crystal	space group	case	method	remark	result	expt.
SnSi2Ge3	C222	biaxial ε_∥ = +1%, (001) plane	PBEsol	doubtful: the gap is so narrow that the bands may be inverted	electron effective mass m* 0.13 m_e	-
ordered Hf0.75Ti0.25O2	Amm2	-	LDA	doubtful	electron effective mass m* 1.32 m_e	-
ordered Ge1.5Si1.5N4	P-6	-	GLLB-SC	doubtful	hole effective mass (harmonic mean over directions) 9.058 m_e	-
Al2SeS	-	sheet, +1% biaxial strain in its plane	MACE-MPA-0 (machine-learned potential)	-	frequency of the lowest Γ-point optical mode (negative values denote imaginary frequencies) 71.03 cm⁻¹	-
bismuth sesquioxide	R-3c	cell parameters taken from Tl2O3	mBJ	-	computed minimum vertical band gap 3.196 eV	unstrained Bi2O3 (β, tetragonal, P-421c): band gap 2.58 eV
Cs4Co3NiF12	I4/mmm	-	r2SCAN	-	net magnetization 0.05 Bohr magnetons per atom	-
PbFCl-type zirconium oxide sulfide	-	biaxial ε_∥ = -1.2%, (110) plane	r2SCAN	-	hole effective mass (harmonic mean over directions) 0.495 m_e; energy relative to the unstrained structure 4.421 meV/atom; direction-averaged in-plane stress σ_ip (positive for tension) -4.371 GPa	-
elpasolite Cs2KInF6	Fm-3m	+1.5% shear strain between [110] and [001]	mBJ	-	electron effective mass m* 0.87 m_e	-
SnSb	Pmna	-1% biaxial strain in the (001) plane	SevenNet-l3i5 (machine-learned potential)	-	energy relative to the unstrained structure 1.392 meV/atom; direction-averaged in-plane stress σ_ip (positive for tension) -0.774 GPa	-
zinc-blende Si0.5Ge0.5	F-43m	at 6 gigapascals	HSE06@PBE	-	computed minimum vertical band gap 3.286 eV	-
AgYS2	R-3m	-	PBE	-	computed band-gap energy 2.05 eV	-
CoNi2Cu2	R3m	biaxial ε_∥ = +0.75%, (0001) plane	PBEsol	-	volume 10.8 Å3/atom	-
NiZnSn8	C222	+1.5% biaxial strain in the (100) plane	PBE	-	a 6.390 angstrom; b lattice parameter 12.06 angstrom; lattice parameter c 6.575 angstrom; mass density 7.040 g/cm^3; mean nearest-neighbour (NN) spacing 2.769 angstrom; minimum distance from Zn to its nearest neighbors 2.917 angstrom	-
Mn2PCl	P-6m2	-	PBE	-	mass density 4.223 g/cm^3; mean nearest-neighbour (NN) spacing 2.513 angstrom; a 3.536 angstrom; lattice parameter c 6.404 angstrom; mean distance d_avg of the 6 nearest atoms from the P site 2.421 angstrom	-
ordered AlTe0.25Se0.25S0.5	-	two-dimensional crystal	r2SCAN	doubtful	E_vac − E_CBM 3.78 eV	-
GaTaCGe	P3m1	-	SevenNet-0 (machine-learned potential)	doubtful: it relaxed to a cell whose proportions differ from the given one's by over 8%	volume 17.0 Å3/atom	-
Rb4PtPdF12	R-3m	-	PBEsol	doubtful: it includes the strain energy of another functional's geometry	heat of formation -2.14 eV/atom	-
Li2FeP2S6	P312	biaxial ε_∥ = +1%, (0001) plane	PBEsol	-	max. atomic spin moment m_s 3.231 μ_B; energy relative to the unstrained structure 1.387 meV/atom; direction-averaged in-plane stress σ_ip (positive for tension) 1.322 GPa	-
Mg3Sb2	P-3m1	-1.6% uniaxial strain along [0001]	PET-OMat-S (machine-learned potential)	-	frequency of the lowest Γ-point optical mode (negative values denote imaginary frequencies) 66.83 cm⁻¹	-
BSb	P-6m2	-	HSE06@PBE	doubtful: the step to a band edge, which was taken from another method's bands, may not hold here	computed minimum vertical band gap 0.462 eV	-
SnZnSSe	-	two-dimensional crystal, uniaxial ΔL/L_0 = -2% along the in-plane direction orthogonal to a shortest lattice vector	PBEsol	-	a 3.947 angstrom; b lattice parameter 4.500 angstrom; mean nearest-neighbour (NN) spacing 2.404 angstrom; thickness between the outermost atoms 2.624 angstrom; minimum distance from S to its nearest neighbors 2.281 angstrom; maximum distance from S to its first-shell neighbors 2.281 angstrom	-
lonsdaleite elemental silicon	-	-	PBE	-	a 3.856 angstrom; lattice parameter c 6.369 angstrom; mass density 2.275 g/cm^3; mean nearest-neighbour (NN) spacing 2.366 angstrom; minimum nearest-neighbour distance for Si 2.366 angstrom	a = 3.8, c = 6.28 Å (δ-Si, α-La type, decompressed from β-Si); Si (α): density 2.33 g/cm³ (298 K)
rhombohedral Ba2BiTaO6	-	-	revPBE	doubtful: it includes the strain energy of another functional's geometry	energy difference ΔE with respect to the C2/m phase 0.37 meV/atom	-
Ti3N2O3	Cmc21	+0.8% biaxial strain in the (001) plane	PBE	-	a 3.787 angstrom; b lattice parameter 9.999 angstrom; lattice parameter c 9.985 angstrom; mass density 3.858 g/cm^3; mean nearest-neighbour (NN) spacing 1.938 angstrom; minimum distance from O to its nearest neighbors 1.922 angstrom	-
TiSiC2	P6_3mc	-	PBE	-	computed band-gap energy 1.01 eV	-
Sb2Se2Te	R-3m	-1% biaxial strain in the (0001) plane	PBE+D3(BJ)	-	energy relative to the unstrained structure 1.503 meV/atom; direction-averaged in-plane stress σ_ip (positive for tension) -0.855 GPa	-
AgY	Pm-3m	-	r2SCAN	-	density of states N(E) averaged over approximately E_F ± 0.2 eV 0.596 states/eV per atom; average Fermi velocity 6.012 10⁵ m/s	-
RuFe2Ni	P4/mmm	+1% [001] uniaxial strain	PBEsol	-	average strain perpendicular to the loading direction -0.335 %	-
NbWO4	Cmmm	at 6 GPa	PBEsol	-	density of states N(E) averaged over approximately E_F ± 0.2 eV 0.473 states/eV per atom	-
Al8BGe5	R-3m	-	PBE	-	density of states N(E) averaged over approximately E_F ± 0.4 eV 0.274 states/eV per atom	-
GeC7	P-43m	biaxial ε_∥ = +0.5%, (001) plane	PBEsol	-	volume 7.1 Å3/atom	-
Na3SbAs2Cl2	Fmm2	-	PBEsol	-	heat of formation -0.67 eV/atom	-